Formula; Space group; Method; B0 [GPa]
In8Sb7As; F-43m; DFT (r2SCAN); 45